formula	space group	system	theory	remark	surface formation energy [J/m^2]
tetragonal FePt2	I4_1/amd	(001) surface, d_slab = 23.0 Å	MEAM (force field)	-	2.69
BaZnO2	Pna21	(100) surface, 12.6 Å film	r2SCAN	-	0.54
perovskite SrIrO3	-	(100) surface, d_slab = 5.6 Å	HSE06	doubtful: it includes the strain energy of another functional's geometry	1.15
rhombohedral Cu6Al	R-3m	(11-20) surface, d_slab = 6.5 Å	r2SCAN+D3(BJ)-ATM	doubtful: it includes the strain energy of another functional's geometry	1.81
trigonal Cu4Al	P-3m1	(10-11) surface, d_slab = 9.0 Å	HSE06	doubtful: it includes the strain energy of another functional's geometry	1.32
trigonal CoPt2Ni3	P-3m1	(10-10) surface, d_slab = 9.1 Å	r2SCAN+rVV10	doubtful: it includes the strain energy of another functional's geometry	2.30
inverse Heusler Fe2CoAl	-	(110) surface, d_slab = 9.9 Å	PET-OMat-S (machine-learned potential)	-	2.24
RuRhPtAl3	Amm2	(010) surface, 8.3 Å film	LDA	doubtful: it includes the strain energy of another functional's geometry	2.44
rhombohedral CoNi3	R-3m	(10-10) surface, d_slab = 4.9 Å	MEAM (force field)	-	1.94
YNi2CuGa4	R-3m	(11-20) surface, 10.1 Å film	vdW-DF2	doubtful: it includes the strain energy of another functional's geometry	0.64
tetragonal VMo2B2	P4/mbm	(101) surface, d_slab = 9.6 Å	MS-B86bl	doubtful: it includes the strain energy of another functional's geometry	3.61
Ba2IrNiZn6	R-3m	(11-20) surface, 9.9 Å film	r2SCAN	-	0.98
hexagonal Sc4InGaN2	P-6m2	(11-20) surface, d_slab = 4.8 Å	LDA	doubtful: it includes the strain energy of another functional's geometry	1.76
trigonal Ca2Pd4InSn	P-3m1	(10-10) surface, d_slab = 7.9 Å	r2SCAN	-	1.17
pyrite-type PbO2	-	(110) surface, d_slab = 3.8 Å	LDA	doubtful: it includes the strain energy of another functional's geometry	0.92
Cu6Zn	R-3	(11-20) surface, 10.1 Å film	LDA	doubtful: it includes the strain energy of another functional's geometry	1.96
rhombohedral CdInSbS	R3m	(11-20) surface, d_slab = 11.0 Å	PBEsol+D3(BJ)	doubtful: it includes the strain energy of another functional's geometry	0.55
rhombohedral Ag6Cu	R-3	(11-20) surface, d_slab = 3.7 Å	r2SCAN	-	1.12
cubic KHgTlTe	F-43m	(110) surface, d_slab = 8.5 Å	HSE06	doubtful: the cells may differ in a second way, such as a distortion that only some of them made, so their differences needn't come from the stated change	0.14
PdS	P42/mmc	(101) surface, 6.0 Å film	PBEsol	-	0.65
La4CoTe2	I4/mmm	(100) surface, 9.7 Å film	PET-OMat-S (machine-learned potential)	-	0.38
tetragonal Pt7Ga2Sn	I4/mmm	(100) surface, d_slab = 8.1 Å	PET-MAD-S 1.6 (machine-learned potential)	-	1.67
monoclinic AgGaTe2	P2_1/c	(010) surface, d_slab = 8.2 Å	r2SCAN	-	0.23
orthorhombic LuNi	Pnma	(010) surface, d_slab = 6.0 Å	PBEsol	-	1.60
PdAu2Sn6	C2/m	(100) surface, 5.0 Å film	HSE06	doubtful: it includes the strain energy of another functional's geometry	0.62
tetragonal ScSnTe	P4/nmm	(001) surface, d_slab = 8.8 Å	LDA	-	0.60
monoclinic Ge6SiC	Cm	(010) surface, d_slab = 9.4 Å	r2SCAN	-	0.83
orthorhombic Ca2SnTe3	Immm	(100) surface, d_slab = 8.9 Å	r2SCAN	doubtful	0.44
tetragonal Zr4NiP	P4/mcc	(101) surface, d_slab = 6.1 Å	r2SCAN	-	1.81
hexagonal Zr3CoNi2Al3	P-62m	(10-10) surface, d_slab = 5.9 Å	PBEsol	-	2.31
Nb3IrPt2	P4/mmm	(101) surface, 5.5 Å film	PBEsol	-	2.81
tetragonal TaWSi4	P4/mmm	(101) surface, d_slab = 12.0 Å	r2SCAN+SOC	-	2.24